Calculated properties

- bixbyite Y2O3, O-Hf pair (O_i–Hf_Y), lowest-energy configuration for each charge state: DFT (r2SCAN) (remark: the supercell may bias an open shell's anisotropy; unreliable, as a carrier is only weakly bound; not checked against measurements) lowest eigenvalue of the elastic dipole tensor in charge state -2, with the Fermi level at the VBM (positive for lattice expansion) 0.8 eV, P_2 (principal elastic dipole components ordered P_1 ≤ P_2 ≤ P_3, positive = expansive), q = -2, E_F = E_VBM 4.4 eV, largest principal value of the elastic dipole tensor in charge state -2 with the Fermi level at the VBM (positive for lattice expansion) 5.0 eV
- NbSi2 (P6222), dissolved Pd, rich limits set by the pure elements or spontaneous vacancies, ignoring other compounds: RPBE on r²SCAN geometries (remark: the same calculation in r2SCAN missed its lab check) activation energy for Si-vacancy-mediated diffusion at equilibrium under Nb-rich conditions, referenced to the most stable site 2.09 eV, equilibrium activation energy Q for diffusion via Si vacancies in the Si-rich limit, measured from its lowest-energy site 3.63 eV
- a C dangling bond (backed by three Si) near the interface of SiO2 on the polar faces of 4H-SiC (model 3), 0.7 Å into the 4H-SiC from interface 2, the C face, (000-1), of 4H-SiC against SiO2, total charge +1, reaction: C-H → bare C + H in a nearby bond: DFT (r2SCAN) (remark: one path at one site in one model; the bonds that change differ from those named; the products have a lower arrangement; only H's modes are counted; the same calculation in HSE06 missed its lab check) ZPE correction to the forward barrier (H) -0.139 eV, zero-point energy correction to the forward activation energy, with deuterium -0.098 eV, ZPVE correction to the reverse reaction barrier with H -0.131 eV, ZPE(transition state) − ZPE(final state) for deuterium -0.092 eV, zero-point energy of the products minus that of the reactants, with hydrogen -0.009 eV, reaction-energy shift from zero-point motion for ²H -0.006 eV
- reaction Hf(MeCp)(NH2)* → Hf(NH2)* + (MeCp)* on Hf/N-terminated HfN(100): r²SCAN+rVV10//rev-vdW-DF2 (remark: the same calculation in rev-vdW-DF2 missed its lab check) activation barrier relative to the adsorbed reactant 1.91 eV
- monoclinic HfO2, Zr-La pair (Zr_Hf–La_Hf), charge +2, spin 3/2, about C1 symmetry, nucleus: Hf with 7 O at 2.00 to 2.30 Å, 7.45 Å from the atom with the most spin: PBEsol on HSE06 geometries integrated spin magnetization in the atom's Voronoi volume -0.009 electrons
- VN (No. 187), Fe-on-N substitution: PBEsol on r²SCAN geometries (remark: not checked against measurements) defect formation energy of dissolved Fe, chemical potentials set by bulk Fe and N2 7.99 eV
- amorphous HfO2 between Ti3AlC(001) electrodes, Cl on O's site (1.9 Å into the amorphous HfO2 from the electrode's outer plane; nearest its centre are Cl at 0.0 Å, Al at 2.2 Å and Hf at 2.6 Å) in a stack: PBEsol on r²SCAN geometries (remark: atoms' shifts narrowly missed their lab check; one small model of the interface; the stack's own moments are left out) initial-state Hf 4f XPS shift produced by the defect at a single atomic site 3.5 Å from its center 0.16 eV, defect-induced ΔE_B(Ti 2p) (initial state, one atom 3.6 Å from the defect center, lower of 2 distinct values there) -0.14 eV, initial-state ΔBE(Ti 2p) due to the defect (single atom, higher ΔBE of 2 site types 3.6 Å from defect center) 0.03 eV
- second intermediate in the aqueous cleavage of the Si-Si bond of SiF3-SiH3 (a cluster model of silicon) by water (helped by NH3), 3 further explicit waters, etchant at 1 mol/L, associative path; at this point: with the bond broken and a new group on the center: B3LYP-D4/C-PCM internuclear distance of the scissile Si–Si bond to the leaving group 4.184 Å, Si–O bond distance (new bond) 1.581 Å, bond angle between the newly attached and departing groups 85 deg
- the gas-phase ligand exchange MoO2I2 + BCl3 → MoO2ClI + BCl2I: CCSD(T)//ωB97X-D3(BJ) (remark: not checked against measurements; a lower saddle may exist; its basis overbinds saddles with such heavy atoms, so the barrier is probably too low) enthalpy change at 298 K from the separated reactants to the singlet activated complex of step 2 of 2 57.3 kJ/mol
- rearranged form of bare C54-TiSi2(001), after adsorbing 7.7 S per nm², reaction 1/2 S2(g) → S(surface), lateral cell area of 1.57 nm²: RPBE//r²SCAN+rVV10 (remark: not checked against measurements; a rebuilt layer, which a real surface needn't reach) ΔE_r averaged over coverage from 0 to this value -1.98 eV, ΔE_r averaged over the coverage interval starting at 5.1 nm⁻² and ending at this coverage -1.42 eV
- dissociation of adsorbed Al(CH3)2Cl into adsorbed Al(CH3)Cl and CH3 on the Al/Sc-terminated Al3Sc(111) surface bearing 2.5 acetylacetonate (acac) per nm², 2.03 nm² cell, acac: acetylacetonate: rev-vdW-DF2 (remark: this method missed its lab check on clean surfaces' barriers; the barrier may be too high, as the path starts above the reactants' lowest state) activation barrier relative to the adsorbed reactant 1.15 eV, apparent activation energy relative to the gas-phase reactant -0.18 eV
- isolated slab with 6 metal-atom layers built from bulk ferroelectric Pca21 ZrO2 in the (111) orientation, P along c, +P face capped with 1 OH⁻ and −P face with 1 H⁺, 2 Y substituting Zr plus 1 O vacancy per 46 Å² cell, dopants in the top cation layer of the +P face: PBEsol on r²SCAN+rVV10 geometries (remark: not checked against measurements; includes a lasting rearrangement of the host) energy to dissolve bixbyite Y2O3 in the host and precipitate monoclinic ZrO2 -0.758 eV per Y
- α-AlF3(01-12) with an added AlF3 monomer, reaction Al(OiPr)* + 2 F* → AlF2(OiPr)(g) at the added Al atom (originally bonded to 5 F), lateral cell area of 1.92 nm²: rev-vdW-DF2//r²SCAN+rVV10 (remark: not checked against measurements) desorption energy (E_des) of the etch product 3.44 eV
- amorphous In-Ga-Zn oxide (In:Ga:Zn = 4:1:1), In atom (bonded to 5 O; 3.08 Å from the defect) at an O vacancy holding one H (charge -1; as H on metal; the missing O was bonded to 3 In; nearest metals In at 2.0 Å, In at 2.1 Å, In at 2.3 Å, In at 3.1 Å and In at 3.3 Å): HSE06 on r²SCAN geometries (remark: such values missed their lab check, which had only other elements; a learned potential made the glass; metals trap two of the electrons, and in HSE06 such forms are almost never as stable as charge +1; includes a lasting rearrangement of the glass) indium-115 quadrupolar coupling C_Q 234 MHz
- amorphous In-Zn oxide (In:Zn = 1:2), In atom (bonded to 4 O; to 5 O without the defect; 2.33 Å from the defect) at an O vacancy (charge +2; the missing O was bonded to 2 In and 2 Zn; nearest metals In at 2.2 Å, Zn at 2.2 Å, In at 2.3 Å, Zn at 2.8 Å and Zn at 3.4 Å): HSE06 on r²SCAN geometries (remark: such values missed their lab check, which had only other elements; a learned potential made the glass) indium-115 quadrupolar coupling C_Q -278 MHz
- H_i near the a-Y2O3/a-SiO2 interface, on the a-SiO2 side, 3.9 Å from interface 1, bonds: 1 O at charge +1, 1 Si at charge -1: DFT (r2SCAN) (remark: one site in one model; its depth differs with its charge; the same calculation in HSE06 missed its lab check) effective correlation energy U (negative for negative-U behavior), charge state 0 -1.51 eV
- otherwise clean GaAs(111)A (2×2), reaction AsH3(g) + Cl* → AsH2* + HCl(g) (exchange with a surface group; the molecule's H atom bonds to the surface group's Cl atom, and the rest of the molecule stays on the surface) at a surface Ga atom, H* on an As next to the site, 1.66 nm² cell: HSE06-D3(BJ)//r²SCAN+rVV10 (remark: not checked against measurements) activation energy with respect to the adsorbed reactant 1.32 eV, energy of the transition state above the separated reactants 0.61 eV, reverse barrier from the adsorbed products 0.22 eV, effective energy barrier including the desorption step (largest climb from any state to any later state) 1.59 eV
- diamond cubic Si (No. 227), C-Te pair (C_i–Te_Si), total spin moment of 1 μB in the +1 charge state and 0 μB in the 0 charge state: DFT (r2SCAN) (remark: from an extrapolated curve; such barriers missed their lab check, and real ones can be far lower) classical barrier to hole trapping by the defect in charge state 0, from configuration-coordinate curves 0.25 eV
- HfSiO4 (No. 141), N-F pair (N_O–F_O), lowest-energy configuration for each charge state: hybrid DFT (HSE06) (remark: its two charges lie on unlike sites or axes; not checked against measurements) (+1/0) donor level above the valence band 2.14 eV, pressure derivative of the (+1/0) level position above the valence-band maximum -5 meV/GPa, pressure dependence of the (+1/0) level depth below E_C, d(E_C − E_T)/dP 29 meV/GPa
- interstitial Ta atom in organosilicate glass (SiCOH) with 25% CH2 bridges, defect charge +1, E_F at mid-gap, mean over cells (lowest-energy site in each): DFT (r2SCAN) (remark: not checked against measurements; the glass is a bond-switching model) solution energy referenced to bulk Ta 3.89 eV, insertion energy relative to an isolated Ta atom -4.03 eV
- amorphous TiO2, reaction Ti-O + CH3OH → Ti-OCH3 + H-O of one molecule with one Ti-O bond, at one 1.93 Å bond picked for a low product, with the attacked Ti bonded to 5 O, and the leaving O to 2 Ti at an angle of 155° to the bond: PBE0-D3(BJ) on r²SCAN+rVV10 geometries (remark: barely checked against measurements; a learned potential made the glass; other bonds change too; probably about 0.2 eV too low, to judge by coupled cluster on molecules; the search is unsure in glasses with a metal; the attacked bond doesn't fully break) activation barrier ΔE‡ referenced to the molecule's most stable precursor state at the bond 1.36 eV
- amorphous In-Ga-Zn oxide (In:Ga:Zn = 2:3:1), Zn atom (bonded to 4 O; 3.18 Å from the defect) at interstitial H (charge -1; as H on metal; nearest metals In at 2.0 Å, In at 2.0 Å, Ga at 2.6 Å, Zn at 3.2 Å and In at 3.3 Å): HSE06 on r²SCAN geometries (remark: such values missed their lab check; a learned potential made the glass; usually not the lowest form at this charge) ⁶⁷Zn quadrupole coupling constant (C_Q) -22.3 MHz
- amorphous In-Ga-Zn oxide (In:Ga:Zn = 3:1:2), O atom (bonded to 1 Ga and 3 Zn; 3.26 Å from the defect) at interstitial H (charge -1; as a hydroxyl; nearest metals Ga at 2.6 Å, In at 2.7 Å, In at 2.7 Å, Zn at 2.8 Å and Zn at 2.8 Å): LAK on r²SCAN geometries (remark: such values missed their lab check; a learned potential made the glass; metals trap two of the electrons, and in HSE06 such forms are almost never as stable as charge +1; includes a lasting rearrangement of the glass) C_Q(¹⁷O) -3.28 MHz
- Pb/Cu(110) (single adatom): r²SCAN+rVV10 energy change on exchange with a top-layer atom 0.354 eV
- P occupying a lattice site of Si with additional H near the interface between a film of SiO2 and its Si(001) substrate, 7.8 Å deep in Si, measured from interface 1: hybrid DFT (HSE06) (remark: one site in one model; not checked against measurements) dissociation energy for release of a free H atom, defect charge q = +1 in both initial and final states 0.68 eV
- Aurivillius-phase SrBi2Ta2O9 (Cmc21), Ba on Ta's site: DFT (r2SCAN) Bader charge on Ba for defect charge state q = +1 1.59 e, Bader charge on Ba for defect charge state q = -1 1.55 e, Bader charge on Ba for defect charge state q = -3 1.54 e
- monoclinic ZrO2, Ta-Ga pair (Ta_Zr–Ga_Zr), charge -1, spin 1/2, about C1 symmetry, nucleus: Ta with 7 O at 2.02 to 2.22 Å, part of the defect and with the most spin: hybrid DFT (HSE06) (remark: transition-metal guests' couplings missed their lab check; much of the isotropic part may be the PAW potential's error; the PAW potential made test molecules' isotropic parts too large; the orbital term is left out, and may be large; the isotropic part lacks core polarization; in a test radical the isotropic part was over 25% off the all-electron value) isotropic part a_iso of the ¹⁸¹Ta hyperfine tensor -408 MHz
- isolated slab of 6 cation layers cleaved from bulk rutile SnO2 (P42/mnm) along the (100) plane, 2×1 cell, 2 × (O → 2 F) on each face, 30 Å² cell: LDA on r²SCAN+rVV10 geometries (remark: not checked against measurements) specific surface energy (mean of both faces, relative to the crystal and free HF and H2O at 0 K) -0.24 J/m², energy with respect to rutile-structured (P42/mnm) bulk and isolated gas-phase HF and H2O at 0 K -76.5 meV per cation, surface reaction energy for HF on the bare film, per O swapped for 2 F with H2O eliminated (negative if downhill) -1.687 eV, absolute electrostatic potential energy difference between the vacuum regions on either side of the slab 0.00 eV
- the reaction NH* → H* + N* on Al/Ru-terminated RuAl(110): RPBE//rev-vdW-DF2 activation barrier relative to the adsorbed reactant 1.24 eV
- amorphous In-Zn mixed oxide with a molar In-to-Zn ratio of 2:1, In atom (with a share of the trapped electrons; neighbours O at 2.11, 2.16, 2.23 and 2.54 Å; nearest metal In at 2.87 Å; 1.7 Å from the defect) at an O vacancy (charge 0; the missing O was bonded to 3 In; nearest metals In at 1.7 Å, In at 2.1 Å, In at 3.4 Å, In at 3.6 Å and In at 3.8 Å): r²SCAN ΔSCF (remark: not checked against measurements; a learned potential made the glass; it may ionize in a larger cell) ΔBE(In 3d) relative to the In mean in the defect-free film -0.51 eV
- clean (110) surface of NiAl, C atom (bonded to H and 2 C; one of 5 alike) of intact adsorbed phenol, surface coverage 1.08 nm⁻²: PBEsol ΔSCF on r²SCAN+rVV10 geometries (remark: its lab check passed, but had no case like this) binding energy of the C 1s photoemission line (zero at the Fermi level, calibrated using one measured line) 284.64 eV
- bare bixbyite In2O3(111), surface In atom (bonded to 5 O, and to S of the adsorbate; 1.2 Å below the adsorbate-free surface's top heavy atom) beside intact adsorbed EtSH, coverage 0.56 per nm²: r²SCAN+rVV10 (remark: at best metastable, as a reacted form is lower) length of the shortest indium–oxygen bond 2.12 Å, longest In–O bond length 2.23 Å, interatomic distance of the In-S bond (substrate to adsorbate) 2.81 Å